compound & symmetry & case & functional & remark & result \\
\hline
Sn2Te3 & R-3m & Te-site P (3-fold site), 1 in 21 & HSE & doubtful & DOS within ~0.4 eV of EF 0.348 states/eV per atom \\
Ga3In5As8 & Pm & neutral As monovacancy (site 5 of 8), 32-atom cell & TM & - & calculated highest occupied to lowest unoccupied eigenvalue gap 0.000 eV \\
Zn3Mg2S4Se & I-4m2 & - & GGA-PBEsol & - & lowest zone-centre optic mode frequency (negative when imaginary) 53.24 cm^-1 \\
Ag2ZnSnS4 & I-42m & Pb substituting for Ag, 1 in 8 & vdW-DF2 & doubtful: it includes the strain energy of another functional's geometry & energy of substitution -0.16 eV \\
Sn3Hg2CdAg6S6Se6 & P1 & - & TPSSh & - & calculated Eg 0.53 eV \\
SnTiZn2O6 & R3 & - & PET-MAD-S 1.6 (machine-learned potential) & - & polycrystalline shear modulus in the Voigt-Reuss-Hill approximation 86.12 GPa; Young's modulus (Voigt–Reuss–Hill average) 225.1 GPa; enthalpy of mixing ΔH_mix from the R3c end members ZnTiO3 and ZnSnO3 13.13 meV atom⁻¹; VRH Poisson's ratio 0.307; polycrystalline longitudinal elastic wave velocity vl 7.125 km s⁻¹; transverse wave speed cT in a polycrystalline solid 3.762 km s⁻¹ \\
TaSi2 & P3212 & Si-site Ir, 1 in 18 & r2SCAN+SOC & doubtful: it includes the strain energy of another functional's geometry & energy of substitution 1.01 eV \\
BaCuCrAs2 & I-4m2 & (100) surface, 6.1 Å film & HISS & doubtful: it includes the strain energy of another functional's geometry & surface energy γ 0.99 J/m^2 \\